Formula; Space group; Case; Theory; Formation energy [eV]
orthorhombic SrMg4Zn; Pmma; neutral Zn vacancy, 48-atom host supercell, chemical potentials taken from the elemental phases; PET-MAD-S 1.6 (machine-learned potential); 0.9